Calculated properties

According to r2SCAN+SOC, MgRh2Zn2(100) surface (space group #127) (6.9 Å thick) has a surface formation energy of 1.69 J m-2.
According to DFT (LDA), the (001) surface of VO2(R) (4.2 Å thick) (remark: doubtful: it includes the strain energy of another functional's geometry) has a surface formation energy of 1.87 J m-2.
According to hybrid DFT (HSE06), the (010) surface of KGa (space group Pnma) (8.9 Å film) (remark: doubtful: it includes the strain energy of another functional's geometry) has a surface formation energy of 0.46 J m-2.
At the DFT-PBEsol level, the (11-20) surface of NdAgSn (space group P63mc) (4.7 Å film) shows a surface formation energy of 1.06 J m-2.
At the HISS level, Co2Pt(110) surface (space group #139) (9.3 Å thick) (remark: doubtful: it includes the strain energy of another functional's geometry) shows a surface formation energy of 1.26 J m-2.
At the HISS level, Mg2GeO4(001) surface (space group #70) (5.4 Å thick) (remark: doubtful: it includes the strain energy of another functional's geometry) shows a surface formation energy of 1.07 J m-2.
According to DFT (r2SCAN), BaSnO3(11-20) surface (space group #148) (11.4 Å thick) has a surface formation energy of 0.73 J m-2.
At the r2SCAN+SOC level, Hf8Sn(100) surface (space group #139) (9.5 Å thick) (remark: doubtful: it includes the strain energy of another functional's geometry) shows a surface formation energy of 2.17 J m-2.
According to SevenNet-l3i5 (machine-learned potential), Y4ScSe4(110) surface (space group #87) (6.2 Å thick) has a surface formation energy of 0.55 J m-2.
According to DFT (r2SCAN), the (110) surface of ZrTaIr2 (space group P4/mmm) (10.5 Å film) has a surface formation energy of 2.45 J m-2.
At the r2SCAN+SOC level, the (010) surface of Cs2SnZn2Te4 (space group C2/m) (4.5 Å film) (remark: doubtful: it includes the strain energy of another functional's geometry) shows a surface formation energy of 0.20 J m-2.
According to PET-OMat-S (machine-learned potential), Hf3NiGe2(100) surface (space group #62) (10.6 Å thick) has a surface formation energy of 1.63 J m-2.
At the WC level, Sc2FeAg(110) surface (space group #123) (4.4 Å thick) (remark: doubtful: it includes the strain energy of another functional's geometry) shows a surface formation energy of 1.50 J m-2.
At the DFT (LDA) level, Pd2TeSe6(0001) surface (space group #162) (19.4 Å thick) (remark: doubtful: it includes the strain energy of another functional's geometry) shows a surface formation energy of 0.39 J m-2.
According to DFT (LDA), WRhPt(100) surface (space group #107) (6.9 Å thick) (remark: doubtful: it includes the strain energy of another functional's geometry) has a surface formation energy of 3.46 J m-2.
At the DFT (r2SCAN) level, RbKAu2(010) surface (space group #38) (14.1 Å thick) shows a surface formation energy of 0.38 J m-2.
According to rev-vdW-DF2, the (110) surface of TiNbWAl (space group P4mm) (11.5 Å film) (remark: doubtful: it includes the strain energy of another functional's geometry) has a surface formation energy of 2.49 J m-2.
At the DFT-PBEsol level, Ag2CuAl(110) surface (space group #99) (4.3 Å thick) shows a surface formation energy of 1.23 J m-2.
According to MACE-MPA-0 (machine-learned potential), Au3Cu(100) surface (space group #139) (7.9 Å thick) has a surface formation energy of 0.93 J m-2.
According to HISS, Hf3Mo2Pd(010) surface (space group #65) (6.9 Å thick) (remark: doubtful: it includes the strain energy of another functional's geometry) has a surface formation energy of 2.90 J m-2.
According to DFT-PBEsol, LaY4Al5(101) surface (space group #123) (10.6 Å thick) has a surface formation energy of 1.43 J m-2.
According to DFT (r2SCAN), Nb3C2(0001) surface (space group #167) (12.5 Å thick) has a surface formation energy of 3.33 J m-2.
According to hybrid DFT (HSE06), CuZnBi(110) surface (space group #216) (4.4 Å thick) (remark: doubtful: it includes the strain energy of another functional's geometry) has a surface formation energy of 0.24 J m-2.
According to PET-MAD-S 1.6 (machine-learned potential), Ba2ZnNAs(010) surface (space group #11) (6.2 Å thick) has a surface formation energy of 0.88 J m-2.
According to SevenNet-0 (machine-learned potential), YPdAuIn(110) surface (space group #216) (9.6 Å thick) has a surface formation energy of 0.71 J m-2.
At the r2SCAN+D3(BJ)-ATM level, Mg2ScSn3(100) surface (space group #65) (6.7 Å thick) shows a surface formation energy of 0.81 J m-2.
At the DFT-PBEsol level, the (100) surface of LaBi3 (space group I4/mmm) (7.1 Å film) shows a surface formation energy of 0.65 J m-2.
According to hybrid DFT (HSE06), the (100) surface of SrZn2Sn2 (space group P21/m) (18.7 Å film) (remark: doubtful: it includes the strain energy of another functional's geometry) has a surface formation energy of 0.59 J m-2.
According to PET-OMAD-S (machine-learned potential), Rb2NaRhCl6(11-20) surface (space group #164) (10.4 Å thick) has a surface formation energy of 0.15 J m-2.
At the DFT (r2SCAN) level, LaNiGe2(001) surface (space group #63) (6.3 Å thick) shows a surface formation energy of 1.21 J m-2.
According to SOGGA, SrCu2Si2(100) surface (space group #139) (8.3 Å thick) (remark: doubtful: it includes the strain energy of another functional's geometry) has a surface formation energy of 1.33 J m-2.
At the DFT (LDA) level, Ti2AlC(11-20) surface (space group #160) (6.1 Å thick) (remark: doubtful: it includes the strain energy of another functional's geometry) shows a surface formation energy of 2.67 J m-2.